First-principles data

* beta-carborundum, interstitial Na, charge +1, no free-carrier scattering: HSE06 (partly with r2SCAN force constants) + T-matrix and Boltzmann transport (remark: the same calculation in r2SCAN missed its lab check on dopants that give free carriers; the defect's scattering is probably a little low; may not be converged in the phonon mesh) concentration of defects at which the phonon thermal conductivity at 300 K falls by 10% 6.8e+18 per cm³, concentration of defects at which the phonon thermal conductivity at 300 K falls by 50% 1.2e+20 per cm³
* alpha-aluminium oxide, Cu dopant on an Al site, neutral, 2 unpaired electrons, averaged over directions: HSE06 (partly with r2SCAN force constants) + T-matrix and Boltzmann transport (remark: the same calculation in r2SCAN missed its lab check; leaves out scattering by the defect's spin or reorientation) concentration of defects at which the phonon thermal conductivity at 300 K falls by 10% 9.1e+19 per cm³